Computed values

formula; system; method; remark; result
amorphous In-Ga-Zn oxide (In:Ga:Zn = 2:2:1); "In atom (bonded to 6 O; 4.00 Å from the defect) at interstitial H (charge -1; as a hydroxyl; nearest metals Zn at 2.4 Å, Zn at 2.5 Å, In at 2.8 Å, In at 2.9 Å and In at 2.9 Å)"; LAK on r²SCAN geometries; "such values missed their lab check, which had only other elements; a learned potential made the glass; metals trap two of the electrons, and in HSE06 such forms are almost never as stable as charge +1; includes a lasting rearrangement of the glass"; nuclear quadrupole interaction constant C_Q(¹¹⁵In) -239 MHz
In-Ga-Zn oxide (amorphous, 4:1:1 metal atomic ratio); "In atom (with a share of the trapped electrons; neighbours O at 2.12, 2.16, 2.24, 2.46 and 2.51 Å; nearest metal In at 2.81 Å; 3.75 Å from the defect) at interstitial H (charge -1; as a hydroxyl; nearest metals Ga at 2.3 Å, In at 2.4 Å, In at 2.6 Å, Zn at 2.7 Å and In at 2.7 Å)"; r²SCAN; "such values missed their lab check, which had only other elements; a learned potential made the glass; metals trap two of the electrons, and in HSE06 such forms are almost never as stable as charge +1"; "nuclear quadrupole interaction constant C_Q(¹¹⁵In) -284 MHz; EFG tensor asymmetry 0.18"
In-Ga-Zn oxide (amorphous, 2:1:3 metal atomic ratio); "In atom (bonded to 6 O; 3.55 Å from the defect) at an O vacancy (charge 0; the missing O was bonded to 1 In and 2 Zn; nearest metals In at 1.2 Å, Zn at 2.3 Å, Zn at 2.4 Å, In at 3.0 Å and Zn at 3.1 Å)"; r²SCAN; "such values missed their lab check, which had only other elements; a learned potential made the glass; includes a lasting rearrangement of the glass"; "nuclear quadrupole interaction constant C_Q(¹¹⁵In) -130 MHz; EFG tensor asymmetry 0.47"
melt-quenched amorphous InGaZnO4 (quench rate 270 K/ps); "In atom (bonded to 6 O; 2.97 Å from the defect) at interstitial H (charge +1; as a hydroxyl; nearest metals Ga at 2.6 Å, Zn at 2.7 Å, In at 2.7 Å, In at 3.0 Å and In at 3.0 Å)"; LAK on r²SCAN geometries; "such values missed their lab check, which had only other elements; a learned potential made the glass; includes a lasting rearrangement of the glass"; nuclear quadrupole interaction constant C_Q(¹¹⁵In) 133 MHz
a-In2O3; In atom (bonded to 6 O at 2.12 to 2.34 Å), quenched structure 3, no defects; r²SCAN; "such values missed their lab check, which had only other elements; a learned potential made the glass"; "nuclear quadrupole interaction constant C_Q(¹¹⁵In) 188 MHz; EFG tensor asymmetry 0.58"
amorphous In-Zn oxide (In:Zn = 1:2); In atom (bonded to 5 O at 2.05 to 2.21 Å), defect-free, quenched sample 1; HSE06 on r²SCAN geometries; "such values missed their lab check, which had only other elements; a learned potential made the glass"; nuclear quadrupole interaction constant C_Q(¹¹⁵In) -206 MHz
amorphous In-Ga-Zn oxide (In:Ga:Zn = 1:2:1); "In atom (bonded to 6 O; 3.93 Å from the defect) at interstitial H (charge -1; as H on metal; nearest metals Ga at 1.6 Å, Ga at 2.4 Å, Ga at 2.7 Å, Ga at 2.8 Å and Zn at 3.4 Å)"; HSE06 on r²SCAN geometries; "such values missed their lab check, which had only other elements; a learned potential made the glass; usually not the lowest form at this charge"; nuclear quadrupole interaction constant C_Q(¹¹⁵In) 142 MHz
amorphous In-Ga-Zn oxide (In:Ga:Zn = 2:1:1); "In atom (bonded to 5 O; 2.15 Å from the defect) at an O vacancy holding one H (charge -1; as H on metal; the missing O was bonded to 1 In, 1 Ga and 1 Zn; nearest metals In at 2.2 Å, In at 2.6 Å, Ga at 3.3 Å, Zn at 3.6 Å and Ga at 3.8 Å)"; HSE06 on r²SCAN geometries; "such values missed their lab check, which had only other elements; a learned potential made the glass; it may ionize in a larger cell; metals trap two of the electrons, and in HSE06 such forms are almost never as stable as charge +1; includes a lasting rearrangement of the glass"; nuclear quadrupole interaction constant C_Q(¹¹⁵In) 321 MHz
amorphous In-Ga-Zn oxide (In:Ga:Zn = 10:1:1); "In atom (bonded to 5 O; 3.62 Å from the defect) at an O vacancy holding one H (charge -1; as H on metal; the missing O was bonded to 2 In and 1 Ga; nearest metals Ga at 2.0 Å, In at 2.7 Å, In at 3.0 Å, In at 3.1 Å and In at 3.4 Å)"; r²SCAN; "such values missed their lab check, which had only other elements; a learned potential made the glass; it may ionize in a larger cell; metals trap two of the electrons, and in HSE06 such forms are almost never as stable as charge +1; includes a lasting rearrangement of the glass"; "nuclear quadrupole interaction constant C_Q(¹¹⁵In) 157 MHz; EFG tensor asymmetry 0.50"
a-InGaO (In:Ga = 3:1); "In atom (bonded to 6 O; 3.41 Å from the defect) at interstitial H (charge +1; as a hydroxyl; nearest metals Ga at 2.3 Å, In at 2.6 Å, In at 2.8 Å, In at 3.0 Å and In at 3.0 Å)"; r²SCAN; "such values missed their lab check, which had only other elements; a learned potential made the glass"; "nuclear quadrupole interaction constant C_Q(¹¹⁵In) 285 MHz; EFG tensor asymmetry 0.66"
a-InZnO (In:Zn = 1:1); "In atom (bonded to 5 O; 3.78 Å from the defect) at an O vacancy holding one H (charge +1; as H on metal; the missing O was bonded to 3 In and 1 Zn; nearest metals Zn at 1.9 Å, In at 2.2 Å, In at 2.6 Å, In at 2.7 Å and Zn at 2.7 Å)"; LAK on r²SCAN geometries; "such values missed their lab check, which had only other elements; a learned potential made the glass; the sign means little, as η is near 1"; nuclear quadrupole interaction constant C_Q(¹¹⁵In) 220 MHz
amorphous In-Ga-Zn oxide (In:Ga:Zn = 5:1:6); In atom (bonded to 6 O at 2.05 to 2.42 Å), defect-free, quenched sample 3; HSE06 on r²SCAN geometries; "such values missed their lab check, which had only other elements; a learned potential made the glass"; nuclear quadrupole interaction constant C_Q(¹¹⁵In) 262 MHz